With LDA, we obtain for Sn6C5 (space group C2/m) (+6.75% shear strain between [010] and [001]) a density of states within about 0.4 eV of the Fermi energy of 0.296 states/eV per atom. Calculations on Cu2SbBr (space group P3m1, no. 156) (with the lattice vectors of Cu2AsBr) with PBEsol+D3 yield a density of states within about 0.4 eV of the Fermi energy of 0.343 states/eV per atom. With PW91, we obtain for InGaTeSe (space group P2/m, no. 10) (3 GPa) a density of states within about 0.4 eV of the Fermi energy of 0.369 states/eV per atom. Calculations on V13Co3 (space group P4/mmm, no. 123) with LDA yield a density of states within about 0.4 eV of the Fermi energy of 1.090 states/eV per atom. Calculations on Co4Hf4Ge7 (space group I4/mmm) (-0.5% biaxial strain in the (001) plane) with r2SCAN (remark: doubtful: the average over energy may be far from the value at the Fermi level itself, and can even change the other way) yield a density of states within about 0.4 eV of the Fermi energy of 0.513 states/eV per atom. With AM05, we obtain for MnFe2Co4Ni5 (space group Pmmm, no. 47) a density of states within about 0.4 eV of the Fermi energy of 1.064 states/eV per atom, a spin polarization around the Fermi energy of -20.13 % and a largest local spin magnetic moment μ_spin of 2.679 Bohr magnetons. With PBE, we obtain for FeSb (space group Cmcm, no. 63) a density of states within about 0.4 eV of the Fermi energy of 0.825 states/eV per atom and a largest local spin magnetic moment μ_spin of 1.443 Bohr magnetons. With LDA, we obtain for HfZrTi4N6 (space group C2/m, no. 12) a density of states within about 0.4 eV of the Fermi energy of 0.403 states/eV per atom. Calculations on GeBiSbTe4 (space group C2/m, no. 12) ((001) plane strained biaxially by -2.4%) with RPBE (remark: doubtful: the average over energy may be far from the value at the Fermi level itself, and can even change the other way) yield a density of states within about 0.4 eV of the Fermi energy of 0.444 states/eV per atom. Calculations on Mo3Si5C8 (space group P3m1) (-0.75% biaxial strain in the (0001) plane) with rSCAN yield a density of states within about 0.4 eV of the Fermi energy of 0.376 states/eV per atom. With PBE+rVV10L, we obtain for TaCrN2 (space group P-6, no. 174) a density of states within about 0.4 eV of the Fermi energy of 0.497 states/eV per atom, a spin polarization around the Fermi energy of 62.34 % and a largest local spin magnetic moment μ_spin of 1.583 Bohr magnetons. Calculations on WVO4 (space group P21/c, no. 14) (spin polarisation off) with PBE yield a density of states within about 0.4 eV of the Fermi energy of 0.592 states/eV per atom.